Simulation summary

| Crystal | Space group | Theory | Volume [A^3/atom] |
|---|---|---|---|
| Rb5NaSe3 | P-62m | PET-OMAD-S (machine-learned potential) | 40.1 |